| formula | symmetry | case | functional | remark | VBM depth below vacuum [eV] |
|---|---|---|---|---|---|
| In5NP4 (11-20) surface | #160 | 4.0 Å film | DFT (r2SCAN) | - | 5.66 |
| trigonal Na3InCl6 | P-31c | (0001) surface, 12.4 Å film | DFT (LDA) | - | 8.54 |
| calcium pyroselenite (CaSe2O5) | #15 | (001) surface, 8.0 Å film | BEEF-vdW | - | 6.68 |
| Cd2SSe | Pmmn | (001) surface, 7.8 Å film | DFT (r2SCAN) | - | 5.20 |
| strontium lead fluoride (SrPb2F6) | #71 | (001) surface, 18.6 Å film | HLE16 | - | 7.87 |
| RhNbSe2Te2 | #6 | two-dimensional crystal, 1 layer | HSE06+D3(BJ) | doubtful | 5.46 |
| rubidium lutetium oxide (RbLuO2) | #194 | (11-20) surface, 8.5 Å film | DFT-PBEsol | - | 2.82 |
| SrMnTeO6 (11-20) surface | #149 | 10.2 Å film | DFT-PBEsol | - | 5.60 |